Q: What does r²SCAN+rVV10//rev-vdW-DF2 give for the reaction Rh(acac)(CO)2(g) + 3 O2(g) → Rh(s) + 3 CO2(g) + 4 CO(g) + 7/2 H2(g) (acac: acetylacetonate) (remark: this method missed its lab check, putting depositions too far uphill)?
A: The electronic reaction energy ΔEr is -6.63 eV, the ΔG at 200 °C with each gas at 1 bar is -11.56 eV, the ΔG at 300 °C with each gas at 1 bar is -12.42 eV and the ΔG at 400 °C with each gas at 1 bar is -13.28 eV.

Task: estimate the rev-vdW-DF2 result for the reaction Mo((CH3)3CN)2(N(CH3)2)2(g) + 4 N2H4(g) → Mo(s) + 12 HCN(g) + 17 H2(g) (remark: this method missed its lab check, putting depositions too far uphill).
Answer: electronic reaction energy ΔEr 20.42 eV, ΔG at 200 °C with each gas at 1 bar 0.18 eV, ΔG at 300 °C with each gas at 1 bar -3.11 eV and ΔG at 400 °C with each gas at 1 bar -6.44 eV